First-principles data

Rh2ThSi2 (I4/mmm); r²SCAN; bulk modulus: 177 GPa
CoIr16Si15 (Cm); r²SCAN; bulk modulus: 224 GPa
Nb2LiO5 (Cmcm); r²SCAN; bulk modulus: 133 GPa
BiTaO4 (bismuth tantalate) (P-1); r2SCAN+rVV10; bulk modulus: 115 GPa